r²SCAN run on zircon-type ZrSiO4, temperature: 300 finished: lattice thermal conductivity in its best direction at 300 K by the Boltzmann equation in r2SCAN = 23.72 W/(m K), mean lattice thermal conductivity with one isotope of each element at 300 K by the Boltzmann equation in r2SCAN = 21.48 W/(m K), share of the heat-carrying phonons' scattering that is by four-phonon collisions at 300 K by the Boltzmann equation in r2SCAN = 4.0 %, free path beyond which half of the heat is carried at 300 K by the Boltzmann equation in r2SCAN = 52.9 nm, lattice thermal conductivity along a at 300 K by the Boltzmann equation in r2SCAN = 19.75 W/(m K), lattice thermal conductivity along b at 300 K by the Boltzmann equation in r2SCAN = 19.75 W/(m K); vs experimental value: thermal conductivity 0.0401 W/(cm K) (zircon, single crystal, in the basal plane, 318.7 K, natural crystal with some impurity)
r²SCAN run on (1 0 -1) PdPtP4 surface in P2_1/c finished: surface energy = 1.66 J/m²
r²SCAN run on (2 2 1) ZnSiSbAs surface in Cc finished: surface energy = 0.70 J/m²
r²SCAN, Reuss's bound at 300 K run on Mg6ZnBe5Si6O24 in P1 finished: Reuss bulk modulus at 300 K by r2SCAN = 138.1 GPa